YGaCl6 in Fm-3m; r2SCAN meta-GGA; volume: 31.0 Å³ per atom
CrBr₂ in No. 12; optB86b-vdW; largest spin moment on one atom: 3.715 μB
BiNbO₄ in No. 36, uniaxial strain ε = -2% along [010]; r2SCAN meta-GGA (remark: doubtful); mean electron effective mass: 0.82 electron masses
WSSe in Pm; GFN1-xTB (tight binding) (remark: doubtful: it relaxed to a cell whose proportions differ from the given one's by over 8%); hole mass (harmonic mean over directions): 0.716 m_e